Simulation summary

PBEsol+D3(BJ) predicts that Zn6SeTe5 [No. 146] has an electron effective mass of 0.09 m0.

r2SCAN+rVV10 gives NbWS4 [No. 12] a density of 6.011 g/cm^3, an average nearest-neighbour interatomic distance of 2.433 Å, a unit-cell edge length a of 13.21 Å, a lattice constant b of 3.288 Å, a lattice parameter c of 5.706 Å and a β angle of the conventional unit cell of 115.5 °.

WC predicts that AuPbBi [No. 156] has a N(E) within ~0.2 eV of EF of 0.474 states/eV per atom and a Fermi velocity averaged over the Fermi surface of 9.712 10⁵ m/s.

DFT (PBEsol) gives Pt9AlGa2 [P-3m1] an E_form of -0.54 eV atom⁻¹.

PET-OMat-S (machine-learned potential) predicts that GaAl3As2PSb [Cm] has a cell volume per atom of 24.4 Å³ per atom.

DFT-LDA gives SbGaO2S [No. 99] a cell volume per atom of 15.0 Å³ per atom.

r2SCAN meta-GGA predicts that Mg2Ta2O7 [No. 12] (remark: without LO-TO splitting) has a highest optical phonon frequency at Γ of 958 1/cm.

Stillinger-Weber (force field) gives CdZn5Se3Te3 [No. 156] a compression modulus of 68 GPa.